DFT results

Formula; Space group; Functional; Calculated E_g (direct) [eV]
ilmenite-type zinc metasilicate; R-3; GW (G0W0@PBE); 6.319
ordered Cd0.5Zn0.5S; P-4m2; PBE+D4; 1.399